Simulation summary

We ran r²SCAN+rVV10 on a F$\bar{4}$3m AlSb(110)/Im$\bar{3}$ CoSb$_3$(110) stack and found that its shortest nearest-neighbour distance across the interface is 2.39 angstrom.
When Fm-3m Au(100) on P42/ncm AuBr(001) is calculated with r²SCAN+rVV10, the shortest nearest-neighbour distance across the interface is 3.12 angstrom and the dipole potential step across the interface is 0.598 eV.
We ran r²SCAN+rVV10 on Fd-3m LiZn(111) on R-3m Ge4As2Te7(0001) and found that its shortest nearest-neighbour distance across the interface is 2.77 angstrom and its dipole potential step across the interface is -1.35 eV.
We ran r²SCAN+rVV10 on a P4$_2$/mnm TiO$_2$(100)/Pn$\bar{3}$m Ag$_2$O(100) stack and found that its shortest nearest-neighbour distance across the interface is 1.80 angstrom and its dipole potential step across the interface is 1.85 eV.
When a P4/mmm FePt(101)/Fm$\bar{3}$m CaTe(100) stack is calculated with r²SCAN+rVV10, the shortest nearest-neighbour distance across the interface is 2.71 angstrom and the dipole potential step across the interface is 1.29 eV.
When a Pbcn Mo$_2$C(010)/P$\bar{3}$1m SrSb$_2$O$_6$(10$\bar{1}$1) stack is calculated with r²SCAN+rVV10, the shortest nearest-neighbour distance across the interface is 1.92 angstrom.
When a Fm$\bar{3}$m HoTe(100)/Pm$\bar{3}$m BaZrO$_3$(100) stack is calculated with r²SCAN+rVV10, the shortest nearest-neighbour distance across the interface is 2.47 angstrom and the dipole potential step across the interface is 1.65 eV.
When a P$\bar{6}$m2 NbN(10$\bar{1}$0)/R$\bar{3}$m CaCN$_2$(01$\bar{1}$2) stack, coincidence cell 2 is calculated with r²SCAN+rVV10, the shortest nearest-neighbour distance across the interface is 2.07 angstrom and the dipole potential step across the interface is 1.84 eV.
We ran r²SCAN+rVV10 on a P6$_3$/mmc Ta$_2$AlC(0001)/I$\bar{4}$2d CuGaSe$_2$(110) stack and found that its shortest nearest-neighbour distance across the interface is 2.54 angstrom and its dipole potential step across the interface is 0.912 eV.
We ran r²SCAN+rVV10 on a P6$_3$/mmc Dy(10$\bar{1}$0)/Fm$\bar{3}$m CaS(100) stack and found that its shortest nearest-neighbour distance across the interface is 2.76 angstrom and its dipole potential step across the interface is 1.30 eV.
When a P6$_3$/mmc V$_2$AlC(0001)/P2$_1$/m TiS$_3$(001) stack is calculated with r²SCAN+rVV10, the shortest nearest-neighbour distance across the interface is 2.25 angstrom and the dipole potential step across the interface is 0.113 eV.
We ran r²SCAN+rVV10 on a Fm$\bar{3}$m Al(100)/P2$_1$/c As$_2$S$_3$(010) stack and found that its shortest nearest-neighbour distance across the interface is 2.23 angstrom and its dipole potential step across the interface is -0.657 eV.
We ran r²SCAN+rVV10 on a Pm$\bar{3}$m YPd$_3$(111)/P6$_3$/mmc ScAl$_3$C$_3$(0001) stack and found that its shortest nearest-neighbour distance across the interface is 2.45 angstrom and its dipole potential step across the interface is 2.01 eV.
When a Pbcn Mo$_2$C(010)/P6$_3$mc AlN(10$\bar{1}$0) stack is calculated with r²SCAN+rVV10, the shortest nearest-neighbour distance across the interface is 1.96 angstrom and the dipole potential step across the interface is 0.770 eV.
We ran r²SCAN+rVV10 on Fm-3m Cu(111) on Fm-3m BaF2(110), fit 3 and found that its shortest nearest-neighbour distance across the interface is 2.32 angstrom and its dipole potential step across the interface is 1.96 eV.
When a Fm$\bar{3}$m ScSe(100)/Fd$\bar{3}$m ZnGa$_2$O$_4$(100) stack is calculated with r²SCAN+rVV10, the shortest nearest-neighbour distance across the interface is 1.92 angstrom and the dipole potential step across the interface is -1.63 eV.
When a P$\bar{6}$m2 MoC(10$\bar{1}$1)/R$\bar{3}$m Bi$_2$Te$_3$(0001) stack is calculated with r²SCAN+rVV10, the shortest nearest-neighbour distance across the interface is 2.69 angstrom and the dipole potential step across the interface is -0.390 eV.
We ran r²SCAN+rVV10 on a R$\bar{3}$m Ti$_5$Al$_2$C$_3$(0001)/I$\bar{4}$2d MgGeAs$_2$(100) stack and found that its shortest nearest-neighbour distance across the interface is 2.44 angstrom and its dipole potential step across the interface is 0.832 eV.
We ran r²SCAN+rVV10 on I-4 Ni3P(110) on C2/m Zn2V2O7(110), fit 2 and found that its shortest nearest-neighbour distance across the interface is 1.92 angstrom and its dipole potential step across the interface is -0.597 eV.
When a Pmmn Ag$_3$Sn(100)/P4$_2$/nmc HfO$_2$(101) stack is calculated with r²SCAN+rVV10, the shortest nearest-neighbour distance across the interface is 2.41 angstrom and the dipole potential step across the interface is 0.0702 eV.
We ran r²SCAN+rVV10 on Fm-3m Pt(110) on F-43m BeS(110) and found that its shortest nearest-neighbour distance across the interface is 2.26 angstrom and its dipole potential step across the interface is 0.214 eV.
We ran r²SCAN+rVV10 on a Cmcm ScGe$_2$(010)/P6$_3$mc BeO(10$\bar{1}$0) stack and found that its shortest nearest-neighbour distance across the interface is 2.35 angstrom and its dipole potential step across the interface is -0.139 eV.
We ran r²SCAN+rVV10 on an Im$\bar{3}$m W(110)/P6$_3$mc InN(10$\bar{1}$0) stack and found that its shortest nearest-neighbour distance across the interface is 1.94 angstrom and its dipole potential step across the interface is 0.310 eV.
When a R$\bar{3}$c LaAlO$_3$(01$\bar{1}$2)/P4/nmm Bi$_2$OS$_2$(001) stack is calculated with r²SCAN+rVV10, the shortest nearest-neighbour distance across the interface is 2.52 angstrom.